Calculated properties

| crystal | case | functional | remark | result |
|---|---|---|---|---|
| CH₃CH(CH₂)CH₃ on the Al-terminated (110) surface of Al₃Ta | - | rev-vdW-DF2 | - | minimum adsorbate–surface C–Al distance 2.02 Å; internal C-C bond length of the adsorbate 1.53 Å |
| adsorbed C₂H₅ on the Al-terminated (100) surface of RuAl at a preadsorbed Al coverage of 9.3 atoms nm⁻² | 1.07 nm² surface supercell | rev-vdW-DF2 | - | minimum adsorbate–surface C–Al distance 2.01 Å; carbon–hydrogen bond length in the adsorbate 1.10 Å; internal C-C bond length of the adsorbate 1.53 Å |
| CH₃C(CH)CH₂ adsorbate on the Al/Ni-terminated NiAl(110) facet | - | rev-vdW-DF2 | - | minimum adsorbate–surface C–Al distance 2.00 Å; minimum adsorbate–surface C–Ni distance 2.07 Å; maximum C-C bond length within the adsorbate 1.51 Å |
| HCHO/θ-CuAl₂(001) (Al-terminated) | - | rev-vdW-DF2 | - | minimum adsorbate–surface C–Al distance 2.04 Å; minimum adsorbate–surface O–Al distance 1.88 Å; carbon–hydrogen bond length in the adsorbate 1.10 Å; carbon–oxygen bond length in the adsorbate 1.51 Å |
| AlH₂(N,N′-dimethylacetamidinate) adsorbed on Al/Sc-terminated Al₃Sc(111) | Me-amd: N,N'-dimethylacetamidinate | rev-vdW-DF2 | some starts fell apart, so it may be short-lived | minimum adsorbate–surface C–Al distance 2.10 Å; maximum Al–N bond distance in the adsorbate 2.27 Å; maximum C–N bond distance in the adsorbate 1.52 Å; internal C-C bond length of the adsorbate 1.52 Å; maximum Al–H bond distance in the adsorbate 1.69 Å |
| cyclo[CH2CH2CH2CH2CH] adsorbed on Al-terminated Al3Ti(110) | - | rev-vdW-DF2 | - | minimum adsorbate–surface C–Al distance 2.05 Å; maximum C-C bond length within the adsorbate 1.55 Å |
| CH₂OH/γ-TiAl(110) (Al-terminated) | - | rev-vdW-DF2 | - | minimum adsorbate–surface C–Al distance 2.05 Å; minimum adsorbate–surface O–Al distance 1.95 Å; carbon–hydrogen bond length in the adsorbate 1.10 Å; carbon–oxygen bond length in the adsorbate 1.51 Å; oxygen–hydrogen bond length in the adsorbate 0.98 Å |